First-principles data

Calculations on YGe₂ in No. 8 with DFT (r2SCAN) (remark: metallic, and in good metals electrons carry most of the heat) yield a Pugh ratio (K/G) of 1.65, a v_l of 4.72 km s⁻¹, a transverse acoustic velocity of 2.73 km s⁻¹, an average elastic wave velocity v_m of 3.03 km s⁻¹, a T_D of 323 K and a minimum lattice thermal conductivity of 0.73 W/m·K. Calculations on C₃H₄N₄ in No. 2 with r²SCAN+rVV10 yield a Pugh ratio (K/G) of 2.06, a v_l of 4.24 km s⁻¹, a transverse acoustic velocity of 2.30 km s⁻¹, an average elastic wave velocity v_m of 2.57 km s⁻¹, a T_D of 367 K and a minimum lattice thermal conductivity of 1.1 W/m·K. With DFT (r2SCAN), we obtain for TiRhSi₂ in No. 62 (remark: metallic, and in good metals electrons carry most of the heat) a Pugh ratio (K/G) of 1.69, a v_l of 7.08 km s⁻¹, a transverse acoustic velocity of 4.07 km s⁻¹, an average elastic wave velocity v_m of 4.52 km s⁻¹, a T_D of 558 K and a minimum lattice thermal conductivity of 1.5 W/m·K. With DFT (r2SCAN), we obtain for CoIr2Al3 in P4/mmm (remark: metallic, and in good metals electrons carry most of the heat) a Pugh ratio (K/G) of 1.66, a v_l of 6.02 km s⁻¹, a transverse acoustic velocity of 3.48 km s⁻¹, an average elastic wave velocity v_m of 3.86 km s⁻¹, a T_D of 492 K and a minimum lattice thermal conductivity of 1.3 W/m·K. With r²SCAN+rVV10, we obtain for C28H32CdN2O4P2S4 in P-1 a Pugh ratio (K/G) of 2.17, a v_l of 3.28 km s⁻¹, a transverse acoustic velocity of 1.75 km s⁻¹, an average elastic wave velocity v_m of 1.96 km s⁻¹, a T_D of 265 K and a minimum lattice thermal conductivity of 0.78 W/m·K. With DFT (r2SCAN), we obtain for La₂Rh₄ZnGa₃ in No. 115 (remark: metallic, and in good metals electrons carry most of the heat) a Pugh ratio (K/G) of 4.07, a v_l of 4.39 km s⁻¹, a transverse acoustic velocity of 1.89 km s⁻¹, an average elastic wave velocity v_m of 2.14 km s⁻¹, a T_D of 239 K and a minimum lattice thermal conductivity of 0.64 W/m·K. With r²SCAN+rVV10, we obtain for C₈H₇FO₃ in No. 5 a Pugh ratio (K/G) of 2.84, a v_l of 3.99 km s⁻¹, a transverse acoustic velocity of 1.95 km s⁻¹, an average elastic wave velocity v_m of 2.19 km s⁻¹, a T_D of 309 K and a minimum lattice thermal conductivity of 0.98 W/m·K. Calculations on YbPtZn in No. 62 with DFT (r2SCAN) (remark: metallic, and in good metals electrons carry most of the heat) yield a Pugh ratio (K/G) of 3.13, a v_l of 3.38 km s⁻¹, a transverse acoustic velocity of 1.60 km s⁻¹, an average elastic wave velocity v_m of 1.80 km s⁻¹, a T_D of 201 K and a minimum lattice thermal conductivity of 0.51 W/m·K. Calculations on Mg8IrGa2 in C2/m with DFT (r2SCAN) (remark: metallic, and in good metals electrons carry most of the heat) yield a Pugh ratio (K/G) of 1.71, a v_l of 4.81 km s⁻¹, a transverse acoustic velocity of 2.76 km s⁻¹, an average elastic wave velocity v_m of 3.06 km s⁻¹, a T_D of 340 K and a minimum lattice thermal conductivity of 0.80 W/m·K. Calculations on TbWC₂ in No. 62 with DFT (r2SCAN) (remark: metallic, and in good metals electrons carry most of the heat) yield a Pugh ratio (K/G) of 1.80, a v_l of 5.71 km s⁻¹, a transverse acoustic velocity of 3.23 km s⁻¹, an average elastic wave velocity v_m of 3.59 km s⁻¹, a T_D of 453 K and a minimum lattice thermal conductivity of 1.2 W/m·K. Calculations on iron(III) metaphosphate in No. 9 with r²SCAN+U yield a Pugh ratio (K/G) of 1.16, a v_l of 6.34 km s⁻¹, a transverse acoustic velocity of 4.01 km s⁻¹, an average elastic wave velocity v_m of 4.42 km s⁻¹, a T_D of 570 K and a minimum lattice thermal conductivity of 1.5 W/m·K. With DFT (r2SCAN), we obtain for Y6GeC2Se3 in C2/m (remark: metallic, and in good metals electrons carry most of the heat) a Pugh ratio (K/G) of 1.45, a v_l of 5.56 km s⁻¹, a transverse acoustic velocity of 3.33 km s⁻¹, an average elastic wave velocity v_m of 3.69 km s⁻¹, a T_D of 393 K and a minimum lattice thermal conductivity of 0.87 W/m·K.